According to r2SCAN meta-GGA, Ti3Rh3Pt3CuPd2 (space group P-1) has an electronic density of states near the Fermi level (within about 0.4 eV) of 0.513 states/eV per atom, a shear modulus (VRH average) of 111.7 GPa, a polycrystalline Young's modulus (Hill) of 289.1 GPa, a formation energy referenced to the Pmmm phases of TiRhPtPd and TiRhPtCu of -0.311 meV atom⁻¹, a VRH Poisson's ratio of 0.293 and a polycrystalline longitudinal elastic wave velocity vl of 5.485 km/s.
According to r2SCAN+SOC, Y2RuIn3 (10-10) (space group P63/mmc) (film 15.0 angstroms in thickness) has a work function Φ of 3.4 eV.